Simulation summary

Within r2SCAN ΔSCF on r2SCAN+rVV10 geometries, an Al atom (in CH3Al; bonded to C, and to 3 Co of the surface) of reacted AlHMe2 (split into CH3Al (on Co), H (on Co) and CH3 (on Co)) on bare Co(0001) slab (coverage 1.19 per nm²) (remark: not checked against measurements; other products may be lower) is found to have a core-level Al 2p3/2 binding-energy shift (relative to Al bonded to H and 2 C in gaseous AlHMe2, after adding the adsorbate-free surface's work function) of -2.29 eV, an initial-state part of the Al 2p3/2 shift (relative to Al bonded to H and 2 C in gaseous AlHMe2, after adding the adsorbate-free surface's work function) of 1.40 eV and a final-state (screening) part of the Al 2p3/2 shift (relative to Al bonded to H and 2 C in gaseous AlHMe2, after adding the adsorbate-free surface's work function) of -3.69 eV.

Within rev-vdW-DF2, the dissociation of adsorbed HCHO into adsorbed CH2 and O on Mo(110) with 2.3 preadsorbed Cp ligands per nm² (1.75 nm² cell) (remark: this method missed its lab check on clean surfaces' barriers; the clean surface's cell may differ in width) is found to have a transition-state destabilisation relative to the clean surface, both energies referenced to the gas (positive = less stable) of 0.07 eV.

Within ωB97M-V/SMD//B3LYP-D4 with no outer waters, the binding of C6H6NO6³⁻ to [Zn(H2O)6]²⁺ in water to give [Zn(C6H6NO6)(H2O)2]⁻ and 4 H2O (ligand, in any protonation state: nitrilotriacetate) (remark: this method missed its lab check; the method's mean absolute error on like measurements is 9.3 log units) is found to have a log₁₀ K_bind (25 °C) of 29.4 and a standard free energy of reaction (ΔG°_r, 25 °C) of -167.9 kJ/mol.

Within ωB97X-D3(BJ), the gas-phase protonolysis MoO2F2 + HN(CH3)2 → MoO2(N(CH3)2)F + HF is found to have a ΔrS(298 K, 1 bar) of -20.4 J/(mol K) and a zero-point energy correction to the reaction enthalpy of -8.3 kJ/mol.

An isolated [0001] nanowire with a diameter of 0.65 nm, made of Ta2N (tantalum heminitride) [P-3m1] (12 atoms per repeat, as Ta8N4) was studied in RPBE on rescaled r2SCAN geometries (remark: another spin state competes), where its density of states at the Fermi level equals 0.873 states/(eV atom).

Vacancy-mediated gallium diffusion in V2N (divanadium nitride) [P-31m] (on V's site, paired with a vacancy of V) was studied in DFT (r2SCAN), where its Bader charge on Ga in the most stable configuration equals 0.12 e, its Ga magnetic moment in the lowest-energy configuration equals 0 μB, its relaxation volume Ω_rel of the lowest-energy state equals 1.3 Å^3, its d_min(Ga-N) in the lowest-energy configuration equals 1.95 Å and its d_min(Ga-V) in the lowest-energy configuration equals 2.41 Å.

An O atom (bonded to 3 In and 1 Zn; 3.70 Å from the defect) at interstitial H (charge -1; as a hydroxyl; nearest metals In at 2.4 Å, In at 2.5 Å, In at 2.6 Å, Zn at 2.6 Å and In at 2.9 Å) in amorphous ternary oxide containing indium and zinc in a mole ratio of 2 to 1 was studied in DFT (r2SCAN) (remark: not checked against measurements; a learned potential made the glass; the structure isn't a minimum in HSE06; it may ionize in a larger cell; metals trap two of the electrons, and in HSE06 such forms are almost never as stable as charge +1; includes a lasting rearrangement of the glass; without the cell's charged background, about 0.2 eV higher per unit of positive charge; with the core hole its sign may differ), where its initial-state ΔBE(O 1s) vs. the O mean in the defect-free film equals -0.18 eV and its O 1s binding energy shift without final-state effects, relative to the same atom in the absence of the defect equals 0.09 eV.

Within G0W0@ωB97X-D3(BJ)//ωB97X-D3(BJ), gaseous Ni(CO)2(NCMe) (name: (acetonitrile)dicarbonylnickel) (remark: not checked against measurements) is found to have a binding energy of occupied level 7 counted down from the HOMO, degenerate levels counted once of 13.6 eV, a binding energy of occupied level 8 counted down from the HOMO, degenerate levels counted once of 14.9 eV, a binding energy of occupied level 9 counted down from the HOMO, degenerate levels counted once of 15.6 eV, a binding energy of occupied level 10 counted down from the HOMO, degenerate levels counted once of 15.8 eV, a binding energy of occupied level 11 counted down from the HOMO, degenerate levels counted once of 16.1 eV and a binding energy of occupied level 12 counted down from the HOMO, degenerate levels counted once of 16.3 eV.

Within HISS, Mg on Si's site next to interstitial F in 4H-SiC [P63mc] (on the quasi-cubic site of Si, net spin 1 μB at charge 0 and 0 μB at charge -1) (remark: such values missed their lab check) is found to have a vertical photoluminescence energy for electron capture at charge 0 of 1.68 eV, a vertical optical ionization energy, electron to the conduction band, initial charge state -1 of 2.90 eV, a vertical emission energy for radiative hole capture at charge state -1 of 0.78 eV and a vertical valence-band-to-defect transition energy, initial charge 0 of 2.00 eV.

Ir(CH2CHCH2)(CO)3 adsorbed on CH2CHCH2-precovered Ir(211) with 2.2 CH2CHCH2 per nm² (1.82 nm² cell) was studied in r2SCAN+rVV10//rev-vdW-DF2 (remark: the same calculation in rev-vdW-DF2 missed its lab check on clean surfaces; it may split as it lands; an adsorbed state may be short-lived), where its weakening of adsorption relative to the clean surface (positive if weaker) equals 0.77 eV.

A surface Ni atom (bonded to 4 Si, and to Cl and W of the adsorbate; 0.3 Å above the adsorbate-free surface's top heavy atom) beside reacted WCl5 (split into Cl4W (on Ni and Si) and Cl (on Si)) on clean NiSi(010) (Pnma setting, b the shortest axis) (coverage 0.89 per nm²) was studied in PBEsol ΔSCF on r2SCAN+rVV10 geometries (remark: its lab check passed, but had no case like this; the thin slab distorts; the surface is metastable, as it has a lower form; its calibration, in a metal, may not carry over; other products may be lower), where its Ni 2p3/2 binding energy (referenced to the Fermi level, calibrated to one measured line) equals 853.00 eV.

Within DFT (r2SCAN), VAl3 [I4/mmm] (D022 structure, in shear on (010) along [100], other stresses relaxed) is found to have a lowest phonon frequency at 21% shear strain (small-supercell wavevectors, translational modes excluded, negative if imaginary) of 2.27 THz.

Within r2SCAN+rVV10, the band of the bend of SiH bonded to Ge (mixed with the bend of H bonded to two Si; one mode per cell) at the reacting site after the step SiH2Cl* → SiH* + HCl(g) (at two bonded surface atoms (Ge-SiH2Cl and Ge-H)) on otherwise H-covered Si(110) (1.3 nm² cell) (remark: not checked against measurements; the product may have lower forms) is found to have a per-cell infrared absorption intensity for light polarized normal to the surface of 2.7 km/mol.

A C atom (bonded to 3 H and N; one of 2 alike) of intact adsorbed HNMe2 on bare (101) surface of anatase TiO2 (coverage 0.86 per nm²) was studied in PBEsol ΔSCF on r2SCAN+rVV10 geometries (remark: not checked against measurements), where its core-level C 1s binding-energy shift relative to C bonded to 3 H and N in gaseous HNMe2 equals -0.12 eV.

Within TASK on r2SCAN+rVV10 geometries, chlorine-doped 2H-MoSe2 (P63/mmc) at a doping level of 5.0×10²⁰ atoms/cm³ (1.56% Se-site substitution) (bulk layered crystal, periodic array of neutral dopants, at the undoped r2SCAN+rVV10 lattice, site symmetry 3m, no spin-orbit coupling) (remark: not checked against measurements; another form is close in energy, and other methods may prefer it; its carriers are neither clearly free nor bound) is found to have a conduction-band velocity normalised to the undoped value, after correction for supercell folding, at the energy to which one electron per dopant would fill the band of 0.95, a spectral weight of the unfolded conduction band at the level corresponding to one electron per dopant of 81 %, a Cl character of the conduction band at the Fermi level corresponding to one electron per dopant of 1.1 % and a percentage contribution of the replaced atom to the undoped conduction band, at the level it would fill to if each dopant gave one electron of 0.4 %.

Within RPBE//rev-vdW-DF2, the reaction Co(tmeda)Cl2* → Co(CH3N(CH3)CH2CHN(CH3)CH3)Cl2* + H* on Si-terminated CoSi2(111) precovered with 5.4 CH3 per nm² (1.49 nm² cell, tmeda: tetramethylethylenediamine) (remark: the surface itself rearranges; only an estimate, as no saddle converged) is found to have a forward barrier Ea,fwd, referenced to the adsorbed reactant of 1.60 eV.